DFT results

When the As_S defect (site 4 of 5) in Hf2Sn2S5Se3 in P3m1, #156 (sublattice concentration 1/15) is calculated with r²SCAN+D3(BJ), the cell parameter a is 3.694 Å, the unit-cell parameter c is 24.27 Å, the avg. dopant–NN distance (3 neighbors) is 2.670 Å and the relative variation of the volume per atom is 0.510 %.
When the CdZn3Se2Te2 (010) surface in Cm, #8 (d_slab = 6.3 Å) is calculated with HSE, the electron affinity χ is 3.37 eV.
When the La6Co2Ni (11-20) surface in P-31m, #162 (d_slab = 10.3 Å) is calculated with AM05 (remark: doubtful: it includes the strain energy of another functional's geometry), the surface energy is 1.08 J/m^2.
When a neutral Se-on-In antisite (site 7 of 8) in a sheet of In8Te2Se3S3 (32-atom cell) is calculated with HISS (remark: doubtful: the cell, or its vacuum, may be too small for this result), the electron affinity χ is 4.31 eV.
When the Li_Mg defect in Cs2SrMgBi2 in P-4m2, #115 (sublattice concentration 1/4) is calculated with r²SCAN, the net spin magnetisation per cell is 1 μ_B and the largest local spin magnetic moment μ_spin is 0.120 μ_B.
We ran DD-r²SCANH on Ba2CaF6 in Immm, #71 and found that its calculated widest band gap in the vicinity of the Fermi level is 11.67 eV and its calculated gap between the highest occupied and lowest unoccupied levels is 11.67 eV.
When the Ta2Nb (10-10) surface in P-3m1, #164 (d_slab = 16.1 Å) is calculated with GGA-PBEsol (remark: doubtful: two programs disagree under PBEsol), the optical absorption of the free-standing film at λ = 589 nm is 22.54 %.
When Sn substituting for Mg in Ca4MgAg5 in P4/mmm (1 in 4) is calculated with BEEF-vdW, the DOS within ~0.4 eV of EF is 0.551 states/eV per atom.
When Mg2Cd2Te3Se in C2, #5 is calculated with r²SCAN, the B0 is 41 GPa.
We ran r²SCAN+D3(BJ) on a freestanding sheet of As2S2Se in P2_1/c, #14 (1 layer thick) and found that its cleavage energy is 0.32 J/m^2.
We ran GGA-PBEsol on a thin (110)-oriented layer of Sc2NiAl (thickness t ≈ 9 Å) and found that its cell parameter a is 4.535 Å, its unit-cell parameter b is 6.645 Å, its average nearest-neighbor distance is 2.641 Å and its thickness t measured between outermost atomic centres is 6.910 Å.
We ran GGA-PBEsol on Ca substituting for Sc (site 2 of 4) in Sr3Sc4O9 in R3 (1 in 8) and found that its net spin magnetisation per cell is 1 μ_B and its largest local spin magnetic moment μ_spin is 0.154 μ_B.
When Ni6In2C in Fm-3m, #225 is calculated with HISS, the calculated bandgap is 0.00 eV.
When the Ni6Zn2Ge (10-10) surface in P-62m, #189 (d_slab = 11.7 Å) is calculated with r²SCAN, the DOS within ~0.2 eV of EF is 0.794 states/eV per atom.
We ran HSE on LaScO4 in Cm and found that its photon energy at which the absorption coefficient reaches 10 μm⁻¹ is 5.558 eV, its optical reflectance for 589 nm light is 11.82 %, its index of refraction at 589 nm is 2.048, its k (589 nm) is 0.000, its index of refraction at 193 nm is 2.775 and its k (193 nm) is 0.488.
We ran r²SCAN on Ba3Hf2O7 in I4/mmm and found that its calculated bandgap is 4.20 eV.
We ran r²SCAN on the V_Mg^{×} defect (site 4 of 4) in Mg4Ni5Sn6 in Cm, #8 (simulation box of 45 atoms) and found that its mean outward NN displacement Δr around the defect is -0.043 Å and its maximum change in position of a host atom is 0.055 Å.
When the Ag2Al (010) surface in P2_1/m, #11 (d_slab = 8.9 Å) is calculated with r²SCAN, the surface energy is 1.06 J/m^2.
We ran mBEEF on HfZrNb2N4 in P3m1, #156 and found that its DOS within ~0.4 eV of EF is 0.266 states/eV per atom.
When the (11-20) surface of InAl2PSb2 in P3m1 (6.4 Å film) is calculated with GGA-PBEsol, the surface energy is 0.54 J/m^2.
We ran GGA-PBEsol on the V_In^{×} defect (9-fold site) in Sr2In in P31m, #157 (simulation box of 27 atoms) and found that its DOS within ~0.4 eV of EF is 0.899 states/eV per atom.
When the Pb_Bi defect in trirutile-type MgBi2O6 (6.25% Pb doping) is calculated with r²SCAN, the cell parameter a is 4.850 Å, the unit-cell parameter c is 9.768 Å, the avg. dopant–NN distance (6 neighbors) is 2.161 Å and the relative variation of the volume per atom is 0.358 %.
We ran r²SCAN on the V_Ti^{×} defect in TiNb2Al2 in P4/mbm, #127 (simulation box of 30 atoms) and found that its mean outward NN displacement Δr around the defect is 0.033 Å and its maximum change in position of a host atom is 0.119 Å.
We ran r²SCAN on the Sn_Al defect in Mg6ZnAl in P-6m2, #187 (sublattice concentration 1/6) and found that its substitutional energy is -0.34 eV.